Computed values

1. the gas-phase dissociative ionization e⁻ + CoI → Co + I⁺ + 2 e⁻: PBE0-D3(BJ)//ωB97X-D3(BJ) (remark: not checked against measurements; includes a large, rough spin-orbit shift) minimum energy thermochemically required for the reaction at 0 K 13.14 eV
2. B2H6 adsorbate on non-crystalline SiO2 with an areal density of 4.1 Si-CH3 groups per nm², intact molecule, surface coverage 0.69 nm^-2: r²SCAN+rVV10 (remark: one small patch, and a learned potential made the glass) Bader net charge on the adsorbed molecule or its fragments 0.00 e, vacuum-level change caused by the adsorbate 0.02 eV
3. amorphous indium gallium zinc oxide with an atomic ratio of In:Ga:Zn = 3:1:1, O atom (neighbours Zn at 1.98 Å (which has 5 O), Zn at 2.05 Å (5 O), In at 2.08 Å (5 O), In at 2.46 Å (6 O)), quenched structure 1, no defects, broadening of 1 eV, energy axis shifted so the ZnO peak matches experiment: r²SCAN with half a core hole (remark: not checked against measurements; a learned potential made the glass) oxygen K-edge photoabsorption cross section at peak 1 of 3 1.18 Mb, peak absorption cross section at the oxygen K edge (2nd peak out of 3) 0.75 Mb, O K-edge XANES intensity at the top of peak 3 of 3 (as a cross section) 0.47 Mb
4. a-TiO2 slab with 4.1 surface OH per nm², reaction O-H* + Ru(acac)3 → O-Ru(acac)2* + Hacac (Ru(acac)3 = tris(acetylacetonato)ruthenium), surface cell area 1.46 nm²: r²SCAN+rVV10 (remark: this method missed its lab check on barriers; a lower, reacted state exists; one patch of a glass that a learned potential made; the saddle covers only part of the step) reaction barrier from the adsorbed state 1.18 eV
5. β-ZrF4(-111), reaction Zr* + 4 F* + 4 Sn(acac)2(g) → Zr vacancy + Zr(acac)4(g) + 4 SnF(acac)(g) at a top Zr atom (originally bonded to 6 F), 1.80 nm² cell: rev-vdW-DF2//r²SCAN+rVV10 (remark: r2SCAN+rVV10 missed its lab check on which materials etch) overall reaction energy per removed atom 1.42 eV
6. low-density non-crystalline InGaZnO4 (mass density 5.24 g/cm³), In atom (neighbours O at 2.05, 2.07 and 2.14 Å; nearest metal Zn at 3.25 Å; 3.18 Å from the defect) with the most spin in its sphere at an O vacancy holding one H (charge 0; as H on metal; the missing O was bonded to 2 Ga and 2 Zn; nearest metals Ga at 1.7 Å, Zn at 2.5 Å, Ga at 2.9 Å, In at 3.3 Å and Zn at 3.5 Å): r2SCAN (remark: a learned potential made the glass; this form is never the stable one in HSE06) integrated s spin density within the atom's PAW sphere 0.179 electrons, p spin population ρp inside the atom's PAW sphere 0.105 electrons, nd↑ − nd↓ in the atom's PAW sphere -0.002 electrons
7. clean Si-terminated MoSi2(101) surface (C11b), cleavage plane chosen to leave the surface layer 0.98 Å above the adjacent (Si) layer, primitive (1×1) cell: r2SCAN first interlayer spacing relaxation (negative if contracted) 19.5 %
8. amorphous In-Ga oxide (In:Ga = 3:1), O atom (bonded to 4 In; 2.87 Å from the defect) at an O vacancy holding one H (charge +1; as H on metal; the missing O was bonded to 4 In; nearest metals In at 2.1 Å, In at 2.2 Å, In at 2.3 Å, In at 3.0 Å and Ga at 3.3 Å): LAK on r²SCAN geometries (remark: such values missed their lab check; a learned potential made the glass) NQCC C_Q for ¹⁷O 2.49 MHz